Ti3Mo3C2P4 in No. 164
functional: LDA
remark: doubtful: it includes the strain energy of another functional's geometry
formation energy from the elements: -0.7 eV per atom

TiNbAl6 in No. 65
functional: r²SCAN
formation energy from the elements: -0.5 eV per atom

CrHfCN in No. 8
functional: PBE
remark: doubtful: it includes the strain energy of another functional's geometry
formation energy from the elements: -0.9 eV per atom

In5PAs4 in Cm
functional: r²SCAN
formation energy from the elements: -0.4 eV per atom

Rb3TaNb2O9 in No. 8
functional: PBEsol
formation energy from the elements: -2.6 eV per atom

zinc-blende aluminum antimonide
functional: PET-MAD-S 1.6 (machine-learned potential)
formation energy from the elements: -0.3 eV per atom
expt.: formation enthalpy = -50.4 kJ/mol (zincblende, 298.15 K)

Fe2Pt3Co3 in P4mm
functional: MACE-MPA-0 (machine-learned potential)
formation energy from the elements: -0.1 eV per atom

NaBiTi2O6 in P4mm
functional: MACE-MPA-0+D3(BJ) (machine-learned potential)
remark: doubtful: it relaxed to a cell whose proportions differ from the given one's by over 8%
formation energy from the elements: -2.6 eV per atom

α-PbO2-type titanium dioxide
functional: PBEsol
formation energy from the elements: -3.2 eV per atom
expt.: TiO2 (phase not stated): formation enthalpy = -944.7 kJ/mol, or -3.264 eV/atom (298 K)

SnGe3Se2Te2 in No. 6
functional: PET-OMat-S (machine-learned potential)
remark: doubtful: it includes the strain energy of another functional's geometry
formation energy from the elements: -0.2 eV per atom

Zn2TiMnO6 in No. 123
functional: AM05
remark: not the ground state; doubtful: it includes the strain energy of another functional's geometry
formation energy from the elements: -1.6 eV per atom

Ti4ZnPbC2 in P-6m2
functional: r²SCAN
formation energy from the elements: -0.7 eV per atom

TaVO4 in P-421m
functional: PBE
remark: doubtful: it includes the strain energy of another functional's geometry
formation energy from the elements: -2.7 eV per atom

CrGa2B2 in No. 44
functional: PET-OMat-S (machine-learned potential)
formation energy from the elements: 0.2 eV per atom

Zr4Fe6AlSb in P-3m1, spins ferromagnetic
functional: LAK
remark: doubtful: it includes the strain energy of another functional's geometry
formation energy from the elements: -0.1 eV per atom

HfSi4C5 in No. 156
functional: PBEsol
formation energy from the elements: -0.1 eV per atom

Hf2ZrTiSi4 in No. 6
functional: rev-vdW-DF2
remark: doubtful: it includes the strain energy of another functional's geometry
formation energy from the elements: -0.8 eV per atom

SmYAu2Bi4 in P4mm
functional: MACE-MPA-0 (machine-learned potential)
formation energy from the elements: -0.6 eV per atom

TiPdGe in No. 189
functional: PBEsol
formation energy from the elements: -0.7 eV per atom

La3ScO6 in No. 8
functional: r²SCAN+rVV10
formation energy from the elements: -3.7 eV per atom

SnSiGe2 in P3m1, P3m1 order with 17% unlike pairs
functional: PBEsol
formation energy from the elements: 0.1 eV per atom

ZrTiV4Si12 in No. 3
functional: RPBE
remark: doubtful: it includes the strain energy of another functional's geometry
formation energy from the elements: -0.4 eV per atom

HfMo2Nb2N5 in No. 107
functional: SevenNet-l3i5 (machine-learned potential)
formation energy from the elements: -0.8 eV per atom

HfZr2N3 in P-6m2
functional: PBEsol
formation energy from the elements: -1.9 eV per atom

TiSi5C6 in No. 156
functional: PBE
formation energy from the elements: -0.2 eV per atom

ZrNbCN in No. 123
functional: rev-vdW-DF2
remark: doubtful: it includes the strain energy of another functional's geometry
formation energy from the elements: -1.2 eV per atom

In2GaAlO6 in No. 146
functional: PBE+D4
remark: doubtful: it includes the strain energy of another functional's geometry
formation energy from the elements: -2.1 eV per atom

ordered Cd0.25Zn0.75O in No. 8
functional: SevenNet-l3i5 (machine-learned potential)
formation energy from the elements: -1.3 eV per atom

Mg3S2Se in No. 119
functional: PBEsol
formation energy from the elements: -1.3 eV per atom

Sc3GaP4 in No. 8
functional: PET-MAD-S 1.6 (machine-learned potential)
formation energy from the elements: -1.0 eV per atom

BaCd2Cr6O12 in No. 174
functional: PBE+U
formation energy from the elements: -2.2 eV per atom

In5GaN6 in No. 156
functional: AM05
remark: doubtful: it includes the strain energy of another functional's geometry
formation energy from the elements: -0.1 eV per atom